We ran r2SCAN with semicore states on an In atom (bonded to 6 O at 2.08 to 2.45 Å) in amorphous-phase InGaZnO4 (pristine, quenched model 3) (remark: such values missed their lab check, which had only other elements; a learned potential made the glass) and found that its quadrupole coupling C_Q of ¹¹⁵In is 247 MHz.